First-principles data

According to SevenNet-0+D3(BJ) (machine-learned potential), RbPbCl3 (space group R-3) (+0.8% biaxial strain in the (11-20) plane) has an energy difference ΔE with respect to the unstrained lattice of 0.082 meV per atom and an average in-plane normal stress (+ tensile, − compressive) of 0.053 GPa. At the CHGNet 0.3.0 (machine-learned potential) level, Ga$_{3}$PdAgRhY$_{3}$ (space group P$\bar{6}$, hexagonal) (+1.5% uniaxial strain along [11-20]) shows an energy difference ΔE with respect to the unstrained lattice of 0.267 meV per atom and a uniaxial stress (tension positive) of 0.275 GPa.